r2SCAN+rVV10 predicts that Cs₂Ce₂PaS₆ (space group C2/m) has a saturation magnetisation μ_0M_s of 0.095 T. r²SCAN predicts that Zr₃Mn₂ (space group C2/c) has a saturation magnetisation μ_0M_s of 0.56 T and a spin polarization at the Fermi level of -5 %. r2SCAN+U+rVV10 gives Mo₂OF₈ (space group C2/m) a saturation magnetisation μ_0M_s of 0.14 T. r²SCAN predicts that Ca₅Ag₂Bi (space group I4/mcm) has a saturation magnetisation μ_0M_s of 0.021 T and a spin polarization at the Fermi level of 23 %. r2SCAN+rVV10 predicts that Rb₄Ce₃YS₈ (space group R-3m) has a saturation magnetisation μ_0M_s of 0.025 T. r2SCAN+rVV10 gives RbBaPuCl₆ (space group P-31c) a saturation magnetisation μ_0M_s of 0.18 T. r2SCAN+rVV10 predicts that Li₂NbI₆ (space group R-3) has a saturation magnetisation μ_0M_s of 0.039 T. r²SCAN gives Ba₃Al₄ (space group Immm) a saturation magnetisation μ_0M_s of 0.033 T and a spin polarization at the Fermi level of 3 %. r²SCAN predicts that La₆PuO₁₂ (space group R-3) has a saturation magnetisation μ_0M_s of 0.074 T. r2SCAN+U gives Ca5Cr3O13 (space group P1) a saturation magnetisation μ_0M_s of 0.082 T. r²SCAN predicts that VMn₄Co₁₀Si₅ (space group R-3m) has a saturation magnetisation μ_0M_s of 1.22 T and a spin polarization at the Fermi level of 100 %. r²SCAN gives Hf₄CuGe (space group I422) a saturation magnetisation μ_0M_s of 0.062 T and a spin polarization at the Fermi level of -5 %. r²SCAN predicts that CoZr₂S₄ (space group Cm) has a saturation magnetisation μ_0M_s of 0.086 T. r²SCAN predicts that Ti2MnCo3 (space group P-3m1) has a saturation magnetisation μ_0M_s of 0.90 T and a spin polarization at the Fermi level of 66 %. r²SCAN gives Ce₃Pu₂O₉ (space group I-4m2) a saturation magnetisation μ_0M_s of 0.57 T and a spin polarization at the Fermi level of 100 %. r2SCAN+U predicts that Li₂TlCeBr₆ (space group R3) has a saturation magnetisation μ_0M_s of 0.038 T. r²SCAN gives Ti2FeRh5B2 (space group P4/mbm) a saturation magnetisation μ_0M_s of 0.35 T and a spin polarization at the Fermi level of -50 %. When it is measured, the saturation moment per atom is 0.23 μB (5 K, at 7 T). r²SCAN gives Zr3CoN (space group Cmcm) a saturation magnetisation μ_0M_s of 0.11 T and a spin polarization at the Fermi level of 7 %. r2SCAN+rVV10 predicts that Y₆PdTe₂ (space group P-62m) has a saturation magnetisation μ_0M_s of 0.039 T and a spin polarization at the Fermi level of 4 %. r2SCAN+rVV10 gives K2Np2HfSe6 (space group C2/m) a saturation magnetisation μ_0M_s of 0.28 T. r²SCAN predicts that Ni₆Rh₅Cu (space group Cmmm) has a saturation magnetisation μ_0M_s of 0.79 T and a spin polarization at the Fermi level of -47 %. r²SCAN predicts that TaV5Ru6 (space group Cmmm) has a saturation magnetisation μ_0M_s of 0.34 T and a spin polarization at the Fermi level of 72 %. r²SCAN predicts that CaMn₄S₈ (space group R-3m) has a saturation magnetisation μ_0M_s of 0.19 T and a spin polarization at the Fermi level of 11 %. r²SCAN gives LiInCr₄S₈ (space group F-43m) a saturation magnetisation μ_0M_s of 0.53 T.